DFT results

wurtzite aluminum nitride, complex formed by a boron-for-aluminum substitution and an aluminum monovacancy (B_Al–V_Al), charge -1, spin 1, about C1 symmetry, nucleus: N with 1 B at 1.59 Å and 2 Al at 1.94 to 1.95 Å, with the most spin; r²SCAN on HSE06 geometries (remark: in a test radical the isotropic part was over 25% off the all-electron value); isotropic ¹⁴N hfcc 26.6 MHz; ¹⁴N anisotropic hyperfine constant b (A∥ = a + 2b) 18.6 MHz